Calculated properties

formula; symmetry; system; theory; remark; formation energy [eV]
As3In6P2Sb; P1; neutral antisite Sb on the As sublattice (site 1 of 3), 24-atom supercell, referenced to the pure elements; DFT-LDA; doubtful: it includes the strain energy of another functional's geometry; 0.28
Fe2InNb; Fm-3m; neutral antisite In on the Nb sublattice, 32-atom supercell, referenced to the pure elements; OFR2; doubtful: it includes the strain energy of another functional's geometry; 1.91